Computed values

At the RPBE level, interstitial O at the coincidence interface of tetragonal MoSi2(110) with Ti(0001) (Γ = 1/0.71 atoms/nm², 4:9 interface supercell, twisted by 0.1°, Ti lattice strained 2.8% and 2.5%) (remark: the same calculation in r2SCAN missed its lab check; an idealized interface, with no sites tried inside the Ti; the conductor would break within itself first) shows a ΔW<sub>sep</sub> per solute atom (Rice-Wang), solute on the Ti fracture surface, negative for embrittlement of -1.58 eV.
At the DFT (PBEsol) level, W substituting for Sc at the Σ5 (310)[001] symmetric tilt grain boundary in L1_2-Al<sub>3</sub>Sc (solute concentration at the boundary of 1 atom/1.06 nm²) (remark: not checked against measurements) shows a ΔW<sub>sep</sub> per solute atom (Rice-Wang), solute at the most stable site of either fracture surface, negative for embrittlement of 0.11 eV.
According to r2SCAN meta-GGA, C at the Ir/TiN coincidence phase boundary with (111) planes facing each other and N-terminated TiN (A = 1.02 nm² per solute, coincidence lattice of 16:13 surface meshes, azimuthal rotation 13.9°, TiN strained by 0.8% and 0.8%) (remark: this method missed its lab check; an idealized interface, with no sites tried inside the TiN) has a change in ideal work of separation per segregant atom, Rice-Wang thermodynamic model, segregant on the TiN fracture surface (negative if embrittling) of -0.11 eV and a solute effect on work of separation, ΔW<sub>sep</sub> per unit area, solute on the TiN cleavage surface of -0.02 J m⁻².
According to DFT (PBEsol), F-doped Cu Σ5 (210)[001] symmetric tilt grain boundary (fcc) (solute concentration at the boundary of 1 atom/0.86 nm²) (remark: only its sign in r2SCAN was checked against measurements) has a ΔW<sub>sep</sub> per solute atom (Rice-Wang), solute at the most stable site of either fracture surface, negative for embrittlement of -1.72 eV.